| Compound | System | Functional | Remark | Mean energy of the minority-spin In s level in the conduction band (above the valence band edge) [eV] | Bottom of the minority-spin In s level in the conduction band (above the valence band edge) [eV] | Top of the minority-spin In s level in the conduction band (above the valence band edge) [eV] | Filling of the minority-spin In s level in the conduction band [%] | Share on In of the minority-spin In s level in the conduction band [%] |
|---|---|---|---|---|---|---|---|---|
| CdTe (F-43m) with In on 6.25% of the Cd sites (9.0×10²⁰ cm⁻³) | periodic array of neutral dopants, at the undoped r2SCAN+rVV10 lattice, no spin-orbit coupling | HSE06 on r²SCAN geometries | not checked against measurements; its carriers are neither clearly free nor bound | 2.33 | 2.19 | 2.38 | 0.0 | 30 |